| compound | space group | functional | result |
|---|---|---|---|
| CaInIrO6 | P-31c, No. 163 | r2SCAN | states at the Fermi level 0.37 per eV per atom |
| RaSn3S4 | Pm, No. 6 | HSE06 | theoretical band gap 1.32 eV |
| Pd2AgGa6 | C2/m, No. 12 | r2SCAN | formation energy -0.22 eV per atom |
| RbHg2GaF8 | P-1, No. 2 | HSE06 | theoretical least direct gap 4.12 eV; theoretical band gap with spin-orbit coupling 4.03 eV; theoretical least direct gap with spin-orbit coupling 4.11 eV |